First-principles data

Sb4SeSTe4 in #6, two-dimensional crystal, 1 layer by LDA -> formation enthalpy -0.1 eV atom⁻¹
Mg4Ni3 in #12 by r2SCAN -> formation enthalpy 0.0 eV atom⁻¹
Cd6MgHg5S6Te6 in #157 by PBEsol -> formation enthalpy -0.4 eV atom⁻¹
Hf3Zr2N5 in #166 by revPBE (remark: doubtful: it includes the strain energy of another functional's geometry) -> formation enthalpy -1.8 eV atom⁻¹
ZrTiO4 in #13 by WC (remark: doubtful: it includes the strain energy of another functional's geometry) -> formation enthalpy -3.4 eV atom⁻¹; vs observed: ZrTiO4 (Pbcn): formation enthalpy -2024.1 kJ/mol, or -3.4964 eV/atom (298 K)
HfNCl in #59 by PET-OMat-S+D3(BJ) (machine-learned potential) -> formation enthalpy -2.1 eV atom⁻¹
MgZnSi2N4 in #7 by PBE -> formation enthalpy -1.0 eV atom⁻¹
Cd3CoSeS3 in #38 by PET-OMat-S (machine-learned potential) -> formation enthalpy -0.4 eV atom⁻¹
LaOI in #129 by LDA -> formation enthalpy -3.1 eV atom⁻¹
YCuAs2 in #129 by PBEsol -> formation enthalpy -0.9 eV atom⁻¹
In4Sb2AsP in P-42m by LDA -> formation enthalpy -0.1 eV atom⁻¹
PbSnO2 in Pmm2 by LDA (remark: doubtful: it includes the strain energy of another functional's geometry) -> formation enthalpy -1.4 eV atom⁻¹
MoNi in #123 by PBEsol -> formation enthalpy 0.0 eV atom⁻¹
FeCoPt6Ni4 in #139 by r2SCAN (remark: doubtful: it includes the strain energy of another functional's geometry) -> formation enthalpy -0.2 eV atom⁻¹
MgCdTe2 in #122 by PBEsol -> formation enthalpy -0.6 eV atom⁻¹
LiAlTe2 in #122 by MACE-MPA-0 (machine-learned potential) -> formation enthalpy -0.7 eV atom⁻¹